Task: estimate the r2SCAN+rVV10//rev-vdW-DF2 result for CCHC(C)CHCHCC* dissociation into CCHCHC(C)CHC* and C* on Ru(0001) (remark: the same calculation in rev-vdW-DF2 missed its lab check).
Answer: activation barrier from the adsorbed reactant 1.07 eV

Q: What does r2SCAN on r2SCAN+rVV10 geometries give for an N atom (in C8H25N4Zr; bonded to 2 C and Zr, and to Hf of the surface) of reacted Zr(NMe2)4 (turned into C8H25N4Zr (with H from the slab, on Hf and O)) on a-HfO$_{2}$ functionalized with OH at 6.7 groups/nm² (coverage = 0.84/nm2) (remark: one small patch, and a learned potential made the glass; other products may be lower)?
A: The Bader charge of N (ground state) is -1.28 e, the Bader charge of N (with the core hole, counting its charge) is -1.20 e and the adsorbate's gain of Bader electrons with the core hole (which overstates the charge transfer) is 0.17.

Q: What does r2SCAN+rVV10 give for a short-circuited SrMoO$_{3}$(001)/wurtzite AlN(0001)/SrMoO$_{3}$(001) capacitor with SrO-terminated electrodes (8 cation planes thick, cubic perovskite SrMoO3 strained to fit the film, single domain) (remark: not checked against measurements)?
A: The mean out-of-plane polar cation-anion offset in the bulk is 0.59 Å.

Q: What does RPBE//rev-vdW-DF2 give for *CH$_{3}$CCH$_{2}$ + *O → *CH$_{3}$CCH + *OH on Mo(110) (remark: a lower path, on which other bonds change too, may exist)?
A: The activation barrier from the separately adsorbed reactants is 1.24 eV.

Task: estimate the HSE06 on r2SCAN geometries result for an O atom (bonded to 2 In, 1 Ga and 1 Zn; to 1 In, 1 Ga and 1 Zn without the defect; 3.63 Å from the defect) at an O vacancy (charge +2; the missing O was bonded to 1 In and 3 Zn; nearest metals Zn at 2.0 Å, In at 2.2 Å, Zn at 2.4 Å, Zn at 2.7 Å and Zn at 3.3 Å) in glassy InGaZnO$_{4}$ (remark: such values missed their lab check; a learned potential made the glass; includes a lasting rearrangement of the glass).
Answer: quadrupole coupling C_Q of ¹⁷O -3.30 MHz

Q: What does LAK on r2SCAN geometries give for an O atom (bonded to 3 Ga; 2.92 Å from the defect) at interstitial H (charge -1; as a hydroxyl; nearest metals Ga at 2.5 Å, Ga at 2.5 Å, Ga at 2.6 Å, Ga at 2.7 Å and Ga at 2.7 Å) in glassy Ga$_{2}$O$_{3}$ (remark: such values missed their lab check; a learned potential made the glass; metals trap two of the electrons, and in HSE06 such forms are almost never as stable as charge +1; includes a lasting rearrangement of the glass)?
A: The quadrupole coupling C_Q of ¹⁷O is 5.17 MHz.

Q: What does B2GP-PLYP-D3(BJ)//ωB97X-D3(BJ) give for the gas-phase ion-pair formation e⁻ + TiF2(NMe2) → TiF2⁺ + NMe2⁻ + e⁻ (remark: not checked against measurements)?
A: The thermochemical threshold energy at 0 K is 11.14 eV.

Q: What does rev-vdW-DF2 give for CHCH(C)O* dissociation into CHCHO* and C* on Ir(211) (remark: not checked against measurements)?
A: The reaction energy (each species adsorbed separately) is -0.68 eV.

Q: What does transition-state theory with Eckart tunneling on r2SCAN-D4//ωB97X-D3(BJ) give for the vapor-phase conversion of ZrCl$_{4}$ and CH$_{3}$ into ZrCl$_{3}$ and CH$_{3}$Cl by an abstraction mechanism (remark: not checked against measurements)?
A: The log10 of the rate constant in cm³ molecule⁻¹ s⁻¹ (100 °C, high-pressure limit) is -29.1, the log10 of the rate constant in cm³ molecule⁻¹ s⁻¹ (200 °C, high-pressure limit) is -24.7, the log10 of the rate constant in cm³ molecule⁻¹ s⁻¹ (300 °C, high-pressure limit) is -21.9 and the log10 of the rate constant in cm³ molecule⁻¹ s⁻¹ (400 °C, high-pressure limit) is -20.0.

Q: What does BEEF-vdW on rev-vdW-DF2 geometries give for an ordered monolayer of the carboxylic acid C19H38O2 (R-COOH → RCOO* + H*, R = octadecyl, H* on a surface anion) on bare α-Al$_{2}$O$_{3}$(0001) slab (coverage 3.41 molecules nm⁻², 2 per surface cell) (remark: this kind of calculation missed its lab check; such changes were mostly too negative)?
A: The change in work function on coating (the step in the vacuum level, with no band bending) is -0.68 eV.

Task: estimate the ωB97X-D3(BJ) result for the gas-phase conversion of Rh(CH$_{2}$CHCH$_{2}$)$_{3}$ to Rh(CH$_{2}$CHCH$_{2}$)$_{2}$I via protonolysis by HI with release of CH$_{3}$CHCH$_{2}$.
Answer: Rh-I distance (new bond in the first product) 2.64 Å, Rh-I Mayer bond order (new bond in the first product) 0.83, Hirshfeld charge on the Rh in the first product 0.30 e, H-C distance (new bond in the second product) 1.10 Å and H-C Mayer bond order (new bond in the second product) 0.96

Task: estimate the HSE06+rVV10 on r2SCAN+rVV10 geometries result for one Cu atom on free-standing pristine monolayer 1T-TiS2 (remark: not checked against measurements).
Answer: barrier to pass through the sheet from where it lands 1.85 eV

Q: What does optB88-vdW//r2SCAN+rVV10 give for bis(cyclopentadienyl)cobalt adsorbed on a full inhibitor layer of acetylacetone (enol) (bound by Hacac → C5H7O2* + ½ H2; 2.7 per nm²) on clean Co(0001) (1.47 nm² supercell) (remark: not checked against measurements)?
A: The molecular adsorption energy (negative if bound) is -0.77 eV.

Task: estimate the DFT (r2SCAN) result for sodium thallide in P6$_{3}$/mmc.
Answer: lattice constant a 5.162 Å and lattice constant c 10.281 Å

Task: estimate the a collision-limit estimate on CCSD(T)//PBE0-D3(BJ) result for the gas-phase reaction SnCl3(OCH2CF3) → SnCl3 + OCH2CF3 (remark: not checked against measurements).
Answer: log10 of an upper bound on the high-pressure rate constant in s⁻¹ (200 °C) -15.4, log10 of an upper bound on the high-pressure rate constant in s⁻¹ (300 °C) -9.2 and log10 of an upper bound on the high-pressure rate constant in s⁻¹ (400 °C) -4.8

Q: What does RPBE on r2SCAN geometries give for Si on Cu's site in CuAl2 in I4/mcm (remark: not checked against measurements)?
A: The solution energy (against bulk Si and bulk Cu) is 0.72 eV.

Task: estimate the B2GP-PLYP-D3(BJ)//ωB97X-D3(BJ) result for gaseous AlCl(NH3) (name: amminechloroaluminium) (remark: not checked against measurements; the ion is at best metastable).
Answer: anion vertical detachment energy (the anion is in loosely held pieces) 0.36 eV

Q: What does rev-vdW-DF2 give for the AlH$_{2}$(CH$_{3}$)* fragmentation step giving AlH$_{2}$* + CH$_{3}$* on an Al$_{3}$Sc(111) slab with an Al/Sc mixed termination?
A: The Al-C distance in the transition state (breaking bond) is 2.40 Å, the magnitude of the transition state's imaginary frequency (rigid slab) is 203 cm-1, the net Bader charge on the adsorbate in the transition state is -0.89 e and the zero-point correction to the forward barrier is -0.02 eV.

Q: What does LAK on r2SCAN geometries give for an O atom (bonded to 3 Ga and 1 Zn; to 2 Ga and 1 Zn without the defect; 2.72 Å from the defect) at an O vacancy holding one H (charge -1; as H on metal; the missing O was bonded to 2 Ga and 2 Zn; nearest metals Zn at 1.9 Å, Ga at 2.1 Å, Ga at 2.1 Å, Zn at 2.2 Å and Zn at 3.2 Å) in amorphous GaZnO_x (Ga/Zn = 1/1) (remark: such values missed their lab check; a learned potential made the glass; metals trap two of the electrons, and in HSE06 such forms are almost never as stable as charge +1)?
A: The quadrupole coupling C_Q of ¹⁷O is -3.80 MHz.

Task: estimate the rev-vdW-DF2 on r2SCAN+rVV10 geometries result for the reaction Si-O + H2O → Si-OH + H-O of one molecule with one Si-O bond in amorphous MgSiO3 (at one 1.6 Å bond picked for a low transition state, with the attacked Si bonded to 4 O, and the leaving O to 1 Si and 3 Mg at angles of 116°, 118° and 139° to the bond) (remark: not checked against measurements; a learned potential made the glass; other bonds change too; the search is unsure in glasses with a metal; counted from a lower form of the glass).
Answer: energy of the molecule beside the bond before it reacts (relative to the free gas and the empty glass) -0.96 eV

Q: What does DFT (r2SCAN) give for a freestanding 0.23-nm-thick (111)-oriented thin film of aluminum in Fm-3m (1 monolayer, 300 K, transport along [1-21]) (remark: not checked against measurements)?
A: The ballistic conductance per width is 6.61 G₀/nm, the ballistic conductance per cross-sectional area is 2.22 ×10¹⁵ S/m², the ratio to the bulk's ballistic conductance per area is 1.56 and the ratio to the bulk's conductivity (at the same constant relaxation time) is 1.42.

Task: estimate the r2SCAN+rVV10 result for a surface O atom (bonded to H and Si, and to Mg of the adsorbate; level with the adsorbate-free surface's top heavy atom) beside the adsorbed product of the step O-Mg(C5H5)* + H2O → O-Mg(OH)* + CpH (earlier: MgCp2 binds at O-H and loses Cp as CpH) on α-cristobalite SiO2(101) with 4.9 single silanols per nm² (coverage 0.61 per nm²) (remark: the product may have lower forms).
Answer: bond length O-H 0.97 Å, bond length O-Si 1.67 Å and bond length O-Mg (to the adsorbate) 2.08 Å

Task: estimate the PBE0-D3(BJ) result for gaseous ScCl2(OiPr).
Answer: Sc-Cl distance (centre to ligand) 2.305 Å, Sc-O distance (centre to ligand) 1.815 Å, intrinsic atomic orbital charge on the central Sc 1.35 e and Bader charge on the central Sc 2.04 e

Q: What does r2SCAN ΔSCF give for substitutional In neighboring substitutional As in silicon (charge 0, atom: Si with 3 Si at 2.34 to 2.37 Å and 1 As at 2.39 Å, 2.4 Å from the defect) (remark: such values missed their lab check; one k-point can split like atoms by about 0.3 eV; the frozen core may make Si's shifts 10 to 20% too large)?
A: The core-level Si 2p binding-energy shift (relative to the perfect crystal) is 0.45 eV, the initial-state part of the Si 2p shift (relative to the perfect crystal) is 0.48 eV and the final-state (screening) part of the Si 2p shift (relative to the perfect crystal) is -0.03 eV.